DFT results

1. a-InGaZnO4 obtained at a quenching rate of 3 K ps⁻¹, In atom (bonded to 4 O and 1 H; to 5 O without the defect; 1.96 Å from the defect) at an O vacancy holding two H (charge +2; as one H on metal and a hydroxyl; the missing O was bonded to 1 In, 1 Ga and 1 Zn; nearest metals In at 2.0 Å, Ga at 2.0 Å, Zn at 2.5 Å, Zn at 2.9 Å and Ga at 2.9 Å): HSE06 on r2SCAN geometries (remark: such values missed their lab check, which had only other elements; a learned potential made the glass) quadrupole coupling C_Q of ¹¹⁵In -230 MHz